At the r2SCAN+D3(BJ) level, Ge$_{3}$Ga$_{3}$Sb$_{3}$SeS$_{2}$ (P31m) shows an E$_{form}$ of -0.29 eV/atom.

According to r2SCAN+D3(BJ), ScZnRhO$_{4}$ (Imma) has an E$_{form}$ of -2.20 eV/atom.

According to GGA-PBEsol, MgCu$_{2}$SbS$_{4}$ (I-42m) has an E$_{form}$ of -0.48 eV/atom.

According to WC, ZrNiB$_{4}$ (Cmmm) (remark: doubtful: it includes the strain energy of another functional's geometry) has an E$_{form}$ of -0.61 eV/atom.